beta-Si₃N₄ in P6₃/m, hexagonal, O at the N position neighboring a Si-on-N antisite defect, charge state -2, C1 symmetry / RPBE at r²SCAN's lattice / mean distance from O to 2 Si neighbours (for the defect's O): 1.660 Å